HSE06 hybrid DFT run on NaCd4As3 [#166], (11-20) facet, 4.4 Å thick film finished: electron affinity χ = 3.56 eV
DFT-LDA run on Hf3TiS4Se4 [#6], 2D sheet, layer count 2 finished: electron affinity χ = 5.63 eV
HSE12s run on KHfO3 [C2/c], (010) surface, 11.4 Å film finished: electron affinity χ = 1.91 eV
HISS run on HgZn4Se2Te3 [#160], (11-20) facet, 4.2 Å thick film finished: electron affinity χ = 3.08 eV
r2SCAN+D3(BJ) run on Hf4S7Se [#8], 2D sheet, 1L finished: electron affinity χ = 5.06 eV
GGA-PBEsol run on CdZnSe2 [#31], (100) facet, 8.2 Å thick film finished: electron affinity χ = 4.04 eV
TASK run on KHgTlTe [#216], (110) facet, 11.3 Å thick film (remark: doubtful: the cells may differ in a second way, such as a distortion that only some of them made, so their differences needn't come from the stated change) finished: electron affinity χ = 1.47 eV
WC run on GaSe, S substituting for Se in a sheet, 1 in 18 finished: electron affinity χ = 3.69 eV
r2SCAN meta-GGA run on Li3Ba2NbN4 [#15], (001) facet, 4.8 Å thick film finished: electron affinity χ = 0.84 eV
SG4 run on CsKC2 [#62], (010) facet, 14.6 Å thick film finished: electron affinity χ = 0.76 eV
r2SCAN+D3(BJ) run on Hg2ZnTe3 [#119], (100) facet, 11.2 Å thick film finished: electron affinity χ = 4.13 eV
HISS run on TeSe2, P-for-Se substitution (P_Se) in a sheet, 1/24 substitution finished: electron affinity χ = 5.91 eV
SOGGA run on La2I5 [#11], (110) facet, 7.7 Å thick film finished: electron affinity χ = 3.85 eV
GGA-PBEsol run on La2CoAlO6 [#148], (11-20) facet, 10.7 Å thick film finished: electron affinity χ = 4.65 eV
GGA-PBEsol run on CuAsO2, neutral O-site vacancy (V_O) in a sheet, 32-atom supercell (remark: doubtful) finished: electron affinity χ = 2.81 eV
HSE06 hybrid DFT run on InGaSTe, neutral Te-site vacancy (V_Te) in a sheet, 36-atom supercell (remark: doubtful) finished: electron affinity χ = 5.01 eV
DFT-LDA run on InSbGeTe4 [#160], 2D sheet, layer count 2 (remark: doubtful) finished: electron affinity χ = 5.37 eV
vdW-DF3-opt1 run on K2HgGeSe4 [#121], (100) facet, 4.0 Å thick film finished: electron affinity χ = 3.63 eV
vdW-DF2 run on scheelite-type CaMoO4 [I41/a], (101) surface, 4.7 Å film finished: electron affinity χ = 3.08 eV
GGA-PBEsol run on Cr2TeO6, (001) thin film, about 9 Å thick, with sulfur in place of the outermost oxygen finished: electron affinity χ = 5.34 eV
HISS run on RuNbO4 [#109], (110) facet, 9.6 Å thick film (remark: doubtful) finished: electron affinity χ = 5.98 eV
GGA-PBEsol run on Al2MoO6 [#136], (100) facet, 6.7 Å thick film finished: electron affinity χ = 6.47 eV
HSE06 hybrid DFT run on tin ditelluride [#164], (0001) facet, 5.7 Å thick film (remark: doubtful) finished: electron affinity χ = 5.47 eV
DFT-LDA run on RbICl [#2], (100) facet, 9.1 Å thick film finished: electron affinity χ = 3.78 eV
GGA-PBEsol run on Ca2CrN3 [#2], (100) facet, 4.7 Å thick film finished: electron affinity χ = 2.14 eV
DFT-LDA run on Cs2CaCd2S4 [C2/m], (010) surface, 6.3 Å film (remark: doubtful: the cell's symmetry or starting geometry may have kept it from a lower structure) finished: electron affinity χ = 2.93 eV
PBEsol+SOC run on UCrO4 [#14], (001) facet, 10.7 Å thick film finished: electron affinity χ = 3.46 eV
GGA-PBEsol run on InAlSb2 [#115], (100) facet, 11.2 Å thick film finished: electron affinity χ = 4.19 eV
r2SCAN meta-GGA run on Rb2Cu2HfTe4 [#12], (110) facet, 11.9 Å thick film finished: electron affinity χ = 3.49 eV
GGA-PBEsol run on Na5BrI4 [#139], (110) facet, 12.7 Å thick film finished: electron affinity χ = 2.26 eV
vdW-DF2 run on Ba2MgF6 [#164], (10-10) facet, 9.9 Å thick film (remark: doubtful: the result may have an error that comes from the set-up or the analysis) finished: electron affinity χ = 1.94 eV
HSEsol run on CsLiCdO2 [#2], (010) facet, 22.5 Å thick film finished: electron affinity χ = 1.78 eV